Computed values

## Ba1 Cu2 Mg1 P2 in P$\bar{3}$m1, #164, -1.5% (10$\bar{1}$0) biaxial strain
r2SCAN results
DOS within ~0.2 eV of E$_{F}$: 0.068 states/eV per atom
strain energy E$_{s}$: 4.033 meV/atom
average in-plane stress (tensile positive): -2.153 GPa

## Ta2Mn3Al in Cmmm, -1.2% biaxial strain in the (001) plane
PBEsol results
magnetic moment per atom: 0.29 μB per atom

## H4 Mg1 Tl2 in I4/mmm, #139
HSE06 results
heat of formation: 0.17 eV/atom

## As2 S1 Sc3 in P$\bar{3}$m1, #164
PET-MAD-S 1.6 (machine-learned potential) results
modulus of rigidity (Hill average): 58.60 GPa
Young's modulus E in the Hill approximation: 143.0 GPa
elastic stiffness constant C$_{11}$: 161.6 GPa
elastic stiffness constant C$_{12}$: 42.89 GPa
elastic stiffness constant C$_{13}$: 53.96 GPa
elastic stiffness constant C$_{33}$: 142.5 GPa

## TaGe in Immm
r2SCAN results
cell volume per atom: 17.4 Å³ per atom

## Cu2 Dy1 Sn2 in I4/mmm, #139
PBEsol results
cell volume per atom: 20.2 Å³ per atom

## montroydite (mercury(II) oxide) in Pnma, #62, biaxially strained by -2.4% in the (010) plane, cell otherwise fixed
LMBJ results
remark: doubtful: the result may have an error that comes from the set-up or the analysis
orientationally averaged effective hole mass (harmonic average): 2.040 mₑ

## Ag1 Cl3 Mg1 in R$\bar{3}$, #148
r2SCAN results
lattice parameter a: 6.510 angstrom
unit cell dimension c: 18.14 angstrom
density ρ: 3.570 g/cm^3
mean NN distance: 2.521 angstrom
d$_{min}$(Ag–any atom): 2.628 angstrom

## Cd2 Mg2 Se3 Te1 in P3m1, #156
r2SCAN results
median energy of optical transitions: 5.692 eV

## Al3 Co3 Ta1 Ti1 in Pmm2, #25
r2SCAN results
remark: without LO-TO splitting
maximum zone-center phonon frequency (no LO-TO splitting): 403 1/cm

## C2 Ta1 V2 in Immm, #71, fixed ZrV$_{2}$C$_{2}$ cell
PBEsol results
DOS within ~0.2 eV of E$_{F}$: 0.464 states/eV per atom

## wurtzite zinc polonide
LDA results
remark: without LO-TO splitting
maximum zone-center phonon frequency (no LO-TO splitting): 174 1/cm